First-principles data

Within r2SCAN meta-GGA, Mg2Li2O3 (R-3m) is found to have an enthalpy of formation of -2.54 eV/atom.

Al12Gd12O35 (P1) was studied in r2SCAN meta-GGA, where its enthalpy of formation equals -3.52 eV/atom.

Within r²SCAN+rVV10, ScSiS3 (R-3) is found to have an enthalpy of formation of -1.41 eV/atom.

Within r²SCAN+rVV10, RaTiN2 (P21/c) is found to have an enthalpy of formation of -1.48 eV/atom.

SnCa3O (P63/mmc) was studied in HSE06 hybrid DFT, where its enthalpy of formation equals -1.66 eV/atom.

Within r2SCAN meta-GGA, Nb8Sr3RbO16 (P21/m) is found to have an enthalpy of formation of -2.81 eV/atom.

BaRb2SiO4 (C2/m) was studied in DFT-LDA, where its enthalpy of formation equals -2.71 eV/atom.

Within r2SCAN meta-GGA, Ga3Ta2Ge (Amm2) is found to have an enthalpy of formation of -0.25 eV/atom.

isomertieite (Pd11Sb2As2) was studied in r2SCAN meta-GGA, where its enthalpy of formation equals -0.43 eV/atom.

rubidium tetrathiotungstate (C2/m) was studied in r²SCAN+rVV10, where its enthalpy of formation equals -1.14 eV/atom.

Ba3In3Ge2TaO14 (P3) was studied in HSE06 hybrid DFT, where its enthalpy of formation equals -2.30 eV/atom.

FeCsO2 (P213) was studied in GGA-PBEsol, where its enthalpy of formation equals -1.53 eV/atom.